Simulation summary

TiP2 [No. 62], (210) surface plane | the study of adsorption in BEEF-vdW (on RPBE's structures) | BEEF-vdW uncertainty in the adsorption energy of CO 0.12 eV